DFT results

r²SCAN predicts that Tl3CdNp2O9 (P-3m1) has an effective mass of electrons of 19.00 m0.
r2SCAN+U gives Zn2CoWO6 (R3) a stiffness matrix element C15 of 0.9 GPa.
r2SCAN+rVV10 predicts that AuAlTe2 (P1) has a valence-band separation Ev1 − Ev2 of 0.52 eV.
r2SCAN+U predicts that MgFe(SeO4)2 (I-4m2) has a linear pressure coefficient of Eg of -24.9 meV/GPa, a computed ∂Eg/∂(ln V) of 2.14 eV, a computed dE_g^dir/d ln V of 1.87 eV, a log-log slope of magnetic moment versus volume of 0.02 and a bulk modulus of 85.8 GPa.
r²SCAN predicts that LaCoPd2Ga4 (R-3m) has a worst-axis ρ0λ of 34.8 ×10⁻¹⁶ Ω m².
r²SCAN gives Sr2Pd6AuGe (C2/m) a N_4d(EF) of Sr in states/(eV·Sr atom) of 0.19, a N_4d(EF) of Pd in states/(eV·Pd atom) of 0.21, a N_5d(EF) of Au in states/(eV·Au atom) of 0.069, a N_4s(EF) of Ge in states/(eV·Ge atom) of 0.062 and a N_4p(EF) of Ge in states/(eV·Ge atom) of 0.55.
r²SCAN gives Ni2PdZn4 (I4/mmm) an absorption cross section per particle volume (C_abs/V) for a small sphere immersed in water, 400 to 700 nm of 23 μm²/μm³ and an absorption cross section per particle volume (C_abs/V) for a small sphere immersed in water, 700 to 1350 nm of 4.5 μm²/μm³.
r²SCAN predicts that LaRhCu2 (Pmmn) has an unscreened plasma energy of the conduction electrons of 4.12 eV, a smallest principal Drude plasma energy ħω_p of 3.96 eV, a lowest-energy plasmon of 11.64 eV, a fraction of incident sunlight absorbed by an opaque specimen of 42 %, a daylight transmission at 10 nm thickness of 25 % and a hyperbolic bandwidth of 0.00 eV.
r²SCAN gives CoRuGaGe (F-43m) a stiffness matrix element C11 of 273 GPa, a stiffness matrix element C12 of 158 GPa and a stiffness matrix element C44 of 43.1 GPa.
r²SCAN gives NbNi2Ir (P4/mmm) a density of states at the Fermi level with spin-orbit coupling of 0.34 per eV per atom and an atomization energy per atom with SOC of 5.86 eV per atom.
r²SCAN gives PaPuVO6 (P-31c) a saturation magnetic polarisation Js of 0.57 T.
r²SCAN gives ZrMn3 (P1) an average volume per atom of 16.0 Å³ per atom.
r²SCAN predicts that DyCo3Ga2 (P6/mmm) has a modulus of elasticity in shear of 60.0 GPa, a modulus of elasticity of 157 GPa, a Poisson's ratio of 0.30, a crystal density of 9.01 g cm⁻³, a bulk modulus of 134 GPa and a universal anisotropy index A^U of 0.05.
r²SCAN gives CuCo4FeSe8 (F-43m) a linear pressure coefficient of Eg of -6.4 meV/GPa, a computed ∂Eg/∂(ln V) of 0.61 eV, a computed dE_g^dir/d ln V of 1.35 eV, a log-log slope of magnetic moment versus volume of 0.72 and a bulk modulus of 95.1 GPa.
r2SCAN+rVV10 predicts that SrLa4As5 (Immm) has a bulk elastic modulus of 64 GPa.
r²SCAN gives Y2Ni4GaSi3 (P-4m2) a real permittivity ε′ at 633 nm of -1.7 and an Im(ε) at 633 nm of 12.